Calculated properties

Formula; Symmetry; Method; a-axis lattice thermal conductivity at 600 K (r2SCAN, phonon BTE) [W/m·K]; r2SCAN lattice thermal conductivity κL in the b direction at 600 K from the phonon Boltzmann equation [W/m·K]; κL along c at 600 K (r2SCAN-BTE) [W/m·K]; MFP below which phonons contribute 50% of κ_lat at 600 K (r²SCAN, BTE) [nm]; Isotopically pure average lattice thermal conductivity at 600 K (r2SCAN, BTE) [W/m·K]; r2SCAN BTE 4ph share of heat-carrying phonon scattering at T = 600 K [%]
AcTaO4; Cmc2_1, #36; DFT-r2SCAN; 3.00; 1.12; 1.55; 2.5; 1.89; 17.0
GaAlO3; R32, #155; DFT-r2SCAN; 6.56; 6.56; 7.37; 23.2; 6.85; 7.0